First-principles data

compound & symmetry & case & theory & volume [Å³ per atom] \\
\hline
ZrHfB & P2$_1$/m, no. 11 & P21/m ordering, 64% unlike pairs & r2SCAN & 16.6 \\